Computed values

CoAg in R-3m, Ni at the Ag position, 1 in 16 / MACE-MPA-0 (machine-learned potential) / substitution energy: -0.37 eV
MgVAs2 in P63/mmc, Ga at the Mg position, 1 in 8 / SevenNet-l3i5 (machine-learned potential) / substitution energy: 0.71 eV
titanium arsenide in P63/mmc, Ta at the Ti position, 1 in 16 / PBE / substitution energy: 1.20 eV
ordered AlSe0.75S0.25 in P3m1, Ge at the Al position (site 4 of 4), 1 in 16 / MACE-MPA-0+D3(BJ) (machine-learned potential) / substitution energy: 0.88 eV
β-lead monoxide in Pbcm, Ga at the Pb position, 1 in 16 / LDA (remark: doubtful: it includes the strain energy of another functional's geometry) / substitution energy: 0.27 eV
ordered W0.25Mo0.75S2 in Pmm2, Ta at the Mo position (site 3 of 3), 1 in 6 / PBE+D3(BJ) / substitution energy: -0.46 eV
LaSc2RuO6 in R3, Sn at the Ru position, 1 in 4 / SevenNet-0 (machine-learned potential) / substitution energy: -2.11 eV
Cd4Zn2S3Se3 in P3m1, As substituting for S (next to 1 Cd and 3 Zn), 1 in 9 / r2SCAN (remark: doubtful) / substitution energy: 2.16 eV
Li5Al4 in C2/m, Ge at the Al position (next to 3 Al and 11 Li), 1 in 32 / LDA (remark: doubtful: it includes the strain energy of another functional's geometry) / substitution energy: -0.46 eV
Al3PSb2 in I-4m2, Se at the P position, 1 in 5 / PET-OMat-S (machine-learned potential) / substitution energy: -0.11 eV
δ-MoN in P63mc, O substituting for N (site 2 of 2), 1 in 16 / r2SCAN / substitution energy: -1.33 eV
Y2C2IBr, S substituting for Br in a sheet, 1 in 4 / LDA / substitution energy: 0.93 eV
TaWS4 in P-6m2, Nb substituting for Ta, 1 in 4 / PBE+D3(BJ) / substitution energy: -0.02 eV
InLiO in P4/mmm, Cd at the In position, under -1.5% of biaxial strain in the (001) plane (on the ordered crystal's own axes), 1 in 8 / rev-vdW-DF2 (remark: doubtful: it includes the strain energy of another functional's geometry) / substitution energy: 0.35 eV
2H-MoS2 in P63/mmc, I substituting for S, under +1% of biaxial strain in the (0001) plane, 1 in 16 / PBE+D3(BJ) / substitution energy: 1.89 eV
ordered InSb0.5As0.5 in P-4m2, Al at the In position, 1 in 16 / PW91 (remark: doubtful: it includes the strain energy of another functional's geometry) / substitution energy: -0.26 eV
silver sulphide in Cmcm, Br at the S position, under -2.4% of biaxial strain in the (001) plane, 1 in 8 / PBEsol / substitution energy: 1.09 eV
TaNb5N6 in Pmm2, F at the N position (site 4 of 4), 1 in 12 / SevenNet-0 (machine-learned potential) / substitution energy: 0.26 eV
rock salt lead(II) telluride in Fm-3m, Al at the Pb position, 1 in 16 / PBEsol (remark: doubtful) / substitution energy: 0.86 eV
aluminum nitride in Fm-3m, Pb at the Al position, 1 in 27 / PBE / substitution energy: 9.83 eV
MoSiC2 in P3m1, Al at the Si position (site 2 of 2), 1 in 8 / revPBE (remark: doubtful: it includes the strain energy of another functional's geometry) / substitution energy: 0.53 eV
ordered Ge0.375Si0.625 in Pmm2, Sb at the Ge position (site 1 of 3), 1 in 12 / PBEsol (remark: doubtful) / substitution energy: 0.83 eV
In2GaSb3 in P3m1, Zn substituting for In (site 1 of 2), 1 in 8 / PBE (remark: doubtful: the cell isn't fully relaxed) / substitution energy: 0.25 eV
MnO2 in P42nm, N substituting for O, 1 in 24 / r2SCAN (remark: doubtful: it includes the strain energy of another functional's geometry) / substitution energy: 3.76 eV
CuPt-ordered InAlP2 in R3m, Pb substituting for In, 1 in 7 / PBE / substitution energy: 1.61 eV
TaSiC2 in P3m1, vanadium at the Si position (site 3 of 3), 1 in 9 / PET-OMAD-S (machine-learned potential) / substitution energy: 0.07 eV
K4HgP2 in R-3m, Na at the K position (10-fold site), 1 in 16 / PBEsol / substitution energy: 0.25 eV
InGaAlN3 in P3m1, Cd substituting for In (site 1 of 2), 1 in 6 / PBE (remark: doubtful: it includes the strain energy of another functional's geometry) / substitution energy: 1.56 eV
TaMoSe4 in P-6m2, S at the Se position (next to 3 Mo), 1 in 16 / PBEsol (remark: doubtful: it includes the strain energy of another functional's geometry) / substitution energy: -0.30 eV
defect chalcopyrite zinc aluminum selenide, Ge at the Al position (site 1 of 2), 1 in 10 / PBE / substitution energy: 2.34 eV
ordered Ga1.5Al0.5O3 in R3, Ge at the Ga position (site 3 of 3), 1 in 12 / MACE-MPA-0 (machine-learned potential) / substitution energy: 1.02 eV
tungsten, substitutional Mo dopant, 1 in 32 / PBEsol / substitution energy: -0.02 eV